At the PBEsol level, HfZrPt2AlBi (I-4) shows a calculated direct gap E_g,dir of 0.923 eV.

At the r²SCAN level, rhombohedral V4NbCN4 (R3m, no. 160) shows an E_f of -1.05 eV atom⁻¹.

At the CHGNet 0.3.0 (machine-learned potential) level, monoclinic TaAlSi (P21/m, no. 11) (-0.75% biaxial strain parallel to (010)) shows an atomic volume of 15.5 Å³/atom.

At the HSE06 level, rhombohedral Rb2MoWCl12 (R-3m, no. 166) (+3% biaxial strain parallel to (0001)) shows a magnetization M of 0.12 μ_B/atom.

According to r²SCAN, trigonal Ga6NP5 (P3m1, no. 156) (-1% biaxial strain parallel to (0001)) has an atomic volume of 18.5 Å³/atom.

According to PET-MAD-S 1.6 (machine-learned potential), cubic Rb2NbBr6 (Fm-3m, no. 225) has an atomic volume of 33.0 Å³/atom.

At the HSE06 level, tetragonal HfTiNi2Ge4 (P4mm, no. 99) shows a c33 of 197.1 GPa, a c44 of 87.21 GPa, an isotropic Poisson ratio (VRH) of 0.278, a polycrystalline longitudinal sound velocity of 5.076 km s⁻¹, a polycrystalline transverse sound velocity of 2.813 km s⁻¹ and a θ_D^el of 377.3 K.

At the r²SCAN level, tetragonal NbW4Mo5 (P4/mmm, no. 123) ([001] axis strained uniaxially by +2%) shows a lattice parameter a of 3.158 Å, a c lattice constant of 16.20 Å, a crystal density of 13.45 g cm⁻³, an average nearest-neighbour interatomic distance of 2.749 Å, a shortest center-to-vertex distance in the W coordination polyhedron of 2.738 Å and a maximum distance from W to its first-shell neighbors of 2.760 Å.

According to HSE06, MgSn2Cl6 (C2/m) has an effective mass of electrons of 0.61 m_e.

According to optB88-vdW, tetragonal NbW5Mo2 (P42/mmc, no. 131) (remark: doubtful: it includes the strain energy of another functional's geometry) has a configurational energy (I4/mmm ordering taken as zero) of 0.948 meV/atom.

At the optB88-vdW level, monoclinic Si6H14O5 (C2, no. 5) (under an applied pressure of 3 GPa) shows a calculated direct gap E_g,dir of 3.735 eV.

According to LAK, sudovikovite (PtSe2) (applied [1-100]–[11-20] shear of +3.38%) has a density of electronic states g(E) within roughly 0.2 eV on either side of the Fermi level of 0.101 states/eV per atom.